We ran DFT-LDA on C3H3BrN2Se3 (P21/m) and found that its cell volume per atom is 15.9 A^3/atom.
We ran DFT (r2SCAN) on Ni2AgCu6Sn3 (Imm2) and found that its unit cell dimension a is 3.907 Å, its lattice parameter b is 3.910 Å, its c-axis length is 22.28 Å, its ρ is 9.395 g/cm3, its average nearest-neighbour interatomic distance is 2.663 Å and its shortest bond length from Ag to its first coordination sphere is 2.753 Å.
When trigonal Ti2TaV3C4 (P-3m1, #164) is calculated with mBEEF, the magnetic moment per atom is 0.26 μB per atom.
When MnNiGa4 (P4/mmm) is calculated with BEEF-vdW, the magnetic moment per atom is 0.37 μB per atom.
We ran PET-MAD-S 1.6 (machine-learned potential) on γ-zirconium monohydride (-0.8% biaxial strain in the (001) plane) and found that its energy relative to the unstrained structure is 0.752 meV atom⁻¹ and its average in-plane stress (tensile positive) is -1.154 GPa.
When tetragonal AgSc2CSn (P4/mmm, #123) is calculated with PET-OMAD-S (machine-learned potential), the ΔH_f is -0.43 eV/atom.
We ran MACE-MPA-0 (machine-learned potential) on tetragonal NiRu6Al (P4/mmm, #123) (on the lattice of NiCu6Al) and found that its elastic stiffness constant C44 is 221.5 GPa, its isotropic Poisson ratio (VRH) is 0.361, its aggregate compressional wave velocity V_P is 8.085 km s⁻¹, its transverse elastic wave velocity in the polycrystal is 3.771 km s⁻¹ and its Debye temperature derived from elastic moduli is 551.3 K.
When rhombohedral TiBi2FeO6 (R3, #146) is calculated with rev-vdW-DF2+U, the magnetic moment per atom is 0.40 μB per atom.
We ran PET-OMat-S (machine-learned potential) on triclinic ordered FeSi4As1.5P2.5 (P1, #1) (P1 order with 47% unlike pairs) and found that its cell volume per atom is 16.8 A^3/atom.
When V6MoFe (P4/mmm) (+1.6% biaxial strain in the (001) plane) is calculated with DFT (PBEsol), the cell volume per atom is 13.0 A^3/atom.
When monoclinic Fe6TeSSe (Cm, #8) is calculated with DFT (PBEsol), the ρ is 7.314 g/cm3, the average nearest-neighbour interatomic distance is 2.294 Å, the unit cell dimension a is 7.814 Å, the lattice parameter b is 3.524 Å, the c-axis length is 9.462 Å and the lattice parameter β (conventional cell) is 91.37 degrees.
When monoclinic Zr5VC6 (C2/m, #12) (-2.25% biaxial strain in the (001) plane, other dimensions held) is calculated with PET-OMat-S (machine-learned potential), the energy relative to the unstrained structure is 21.80 meV atom⁻¹ and the average in-plane stress (tensile positive) is -13.20 GPa.
When rhombohedral Sr2RhAl (R3m, #160) is calculated with r2SCAN+rVV10, the D(E) averaged from about 0.2 eV below to about 0.2 eV above E_F is 0.679 states/eV per atom and the mean Fermi speed is 4.543 10⁵ m/s.
We ran DFT (r2SCAN) on orthorhombic FeMnNi3 (Cmcm, #63) (at 7.5 GPa) and found that its largest Mn–ligand distance in the first coordination shell is 2.658 Å and its change in cell volume is -3.819 %.
We ran DD-RSH-CAM on CaInCl3 (R3m) and found that its calculated direct band gap is 6.040 eV.
We ran DFT-LDA on tetragonal CrRh5 (P4/mmm, #123) (+2.4% uniaxial strain along [100], other dimensions held) and found that its calculated bandgap energy is 0.00 eV.
We ran HISS on monoclinic molybdenum tetrabromide (C2/m, #12) (+0.8% uniaxial strain along [001]) and found that its magnetic moment per atom is 0.20 μB per atom.
When orthorhombic CaCu2O3 (Pmmn, #59) (-1.5% uniaxial strain along [100]) is calculated with HISS, the D(E) averaged from about 0.4 eV below to about 0.4 eV above E_F is 0.190 states/eV per atom, the energy relative to the unstrained structure is 1.580 meV atom⁻¹ and the applied uniaxial stress (σ > 0 for tension) is -2.572 GPa.
We ran hybrid DFT (HSE06) on cubic ordered RbMg0.5Cd0.5F3 (Fm-3m, #225) (+2% biaxial strain in the (001) plane, other dimensions held) and found that its calculated bandgap energy is 7.05 eV.
We ran sX-LDA on BaCu2TiS4 (I222) (at 4.5 GPa) and found that its calculated bandgap energy is 1.49 eV.
We ran DFT (r2SCAN) on K2CdSi (Cmcm) and found that its Debye temperature derived from elastic moduli is 199.2 K.
We ran DFT (PBEsol) on orthorhombic GaAl5SbAs5 (Pmm2, #25) (+3% shear strain between [100] and [010]) and found that its hole effective mass (harmonic mean over directions) is 0.212 m₀, its energy relative to the unstrained structure is 1.769 meV atom⁻¹ and its shear stress τ is 0.791 GPa.
When ScCu2Zn (Pm-3m) is calculated with DFT-LDA, the D(E) averaged from about 0.4 eV below to about 0.4 eV above E_F is 0.601 states/eV per atom.
When triclinic V2AgO6 (P-1, #2) is calculated with DFT (r2SCAN), the largest local spin magnetic moment μ_spin is 0.471 μB.